Calculated properties

Formula & System & Theory & Remark & Result \\
\hline
the gas-phase dissociative electron attachment e⁻ + AlMe2(OSiMe3) → AlMe2 + OSiMe3⁻ & - & CCSD(T)//ωB97X-D3(BJ) & not checked against measurements & minimum energy thermochemically required for the reaction at 0 K 2.95 eV \\
β-Si$_3$N$_4$ (0001) surface without adsorbates & C atom (bonded to H and 2 C, and to N of the surface) of intact adsorbed Ru(EtCp)2, surface coverage 0.67 nm⁻² & r2SCAN ΔSCF on r2SCAN+rVV10 geometries & not checked against measurements; the surface is metastable, as it has a lower form; partly dissociated, with a bond stretched by over 18% & core-level C 1s binding-energy shift (relative to C bonded to H, 2 C and Ru in gaseous Ru(EtCp)2, 1.43, 1.43 and 2.18 Å from its heavy neighbours) 1.38 eV; initial-state part of the C 1s shift (relative to C bonded to H, 2 C and Ru in gaseous Ru(EtCp)2, 1.43, 1.43 and 2.18 Å from its heavy neighbours) 2.29 eV; final-state (screening) part of the C 1s shift (relative to C bonded to H, 2 C and Ru in gaseous Ru(EtCp)2, 1.43, 1.43 and 2.18 Å from its heavy neighbours) -0.91 eV \\
ligand-exchange pathway from IrH$_3$F$_3$ + AlH$_3$ to IrH$_4$F$_2$ + AlH$_2$F in the gas phase & - & ωB97X-D3(BJ) & a species has a lower, rearranged form; a species is a high-lying quartet, not what would really form & Δ$_r$S(298 K, 1 bar) 21.5 J/(mol K); ZPE contribution to the enthalpy of reaction -0.2 kJ mol⁻¹ \\
diamond cubic silicon & substitutional Au impurity next to Li in an interstitial position, charge -1, spin 1/2, about C1 symmetry, nucleus: Si with 4 Si at 2.36 to 2.37 Å, 3.86 Å from the atom with the most spin & PBEsol on HSE06 geometries & the isotropic part lacks core polarization & ²⁹Si a$_{iso}$ -23.7 MHz; anisotropic ²⁹Si hyperfine constant b (A∥ = a + 2b) -3.79 MHz \\
the aqueous cleavage of the Ge-H bond of Ge(GeH3)3-H (a cluster model of germanium) by HF2⁻ with NH4⁺ & 3 further explicit waters, etchant at 1 mol/L, its parts already together, direct path with no adduct & PBE0-D3(BJ)/SMD//B3LYP-D4 & this method missed its lab check; the change with temperature is unreliable; ωB97M-V's barriers for Ge and SiGe are far above those from measured etch rates & log10(k$_{Eyring}$/s⁻¹) per bond at 80 °C with 1 mol/L pre-associated etchant -8.2 \\
SiMe4 adsorbed on chlorinated rutile TiO2(110), with 2.6 terminal Cl and 2.6 bridging Cl per nm² & undissociated, 0.87 molecules/nm² & RPBE-D3//r2SCAN+rVV10 & not checked against measurements; depends on the slab's thickness; at best metastable, as a reacted form is lower in r2SCAN+rVV10 & E$_{ads}$ (negative for stable adsorption) -0.67 eV \\
near-interface oxygen vacancy in a-Al$_2$O$_3$/a-SiO$_2$ & 5.2 Å deep in a-Al$_2$O$_3$, measured from interface 1 & HISS & one site in one model; a metastable level in HSE06; includes a wider rearrangement of the stack; the same calculation in HSE06 missed its lab check & trap energy E$_T$ − E$_V$ for the +1/0 transition, with respect to the a-Al$_2$O$_3$ valence band 4.46 eV \\
the aqueous cleavage of the Si-Si bond of Si(OH)2-Si on an edge of a ten-atom cage cut from silicon and capped with H, as on a (100) face (a cluster model of silicon) by F⁻ with NH4⁺ & 3 further explicit waters, etchant at 1 mol/L, its parts already together, associative path & PBE0-D3(BJ)/SMD//B3LYP-D4 & this method missed its lab check; the change with temperature is unreliable & log10(k$_{Eyring}$/s⁻¹) per bond at 80 °C with 1 mol/L pre-associated etchant 5.6 \\
amorphous HfO$_2$ with 6.7 F atoms/nm² & surface Hf atom (bonded to 6 O, and to O of the adsorbate; 3.9 Å below the adsorbate-free surface's top heavy atom) beside intact adsorbed HCOOH, surface coverage 0.84 nm⁻² & PBEsol ΔSCF on r2SCAN+rVV10 geometries & its lab check passed, but had no case like this; one small patch, and a learned potential made the glass; the surface is metastable, as it has a lower form; its calibration, in a metal, may not carry over; at best metastable, as a reacted form is lower; a bond of the surface opens; less sure for a transition metal in a compound & Hf 4f7/2 BE (vs. E$_{vac}$ of the adsorbate-free surface, one-point calibration to experiment) 22.08 eV \\
α-quartz SiO$_2$(10$\bar{1}$0) at 7.6 vicinal silanol groups/nm² & etch step (*O)2SiF2 + HF(g) → (*O)SiF3 + *OH (HF breaking the Si-O back bond, with a neighbouring group of the surface as the proton's relay; once the site has reacted with 1 HF), in-plane cell area of 1.31 nm² & rev-vdW-DF2//r2SCAN+rVV10 & r2SCAN+rVV10 missed its lab check on barriers & activation energy E$_a$ with respect to the adsorbed reactant state 1.28 eV; TS energy relative to isolated reactants 0.56 eV; backward barrier 0.99 eV \\
non-crystalline In-Zn oxide of metal composition In:Zn = 1:5 & Zn atom (bonded to 4 O at 1.92 to 2.09 Å), pristine, quenched model 5 & DFT-r2SCAN & such values missed their lab check; a learned potential made the glass & ⁶⁷Zn quadrupolar coupling constant C_Q 25.7 MHz; EFG asymmetry parameter η 0.56 \\
a-Si$_2$N$_2$O & reaction Si-O + CH3OH → Si-OCH3 + H-O of one molecule with one Si-O bond, averaged over 3 representative bonds & r2SCAN on r2SCAN+rVV10 geometries & barely checked against measurements; a learned potential made the glass; probably about 0.2 eV too low, to judge by coupled cluster on molecules; at some sites the attacked bond doesn't fully break; at some sites a higher saddle may lie on the way; at some sites it includes the molecule's move from another atom, where it may react more easily & activation energy relative to the molecule's lowest-energy state next to the bond 2.27 eV \\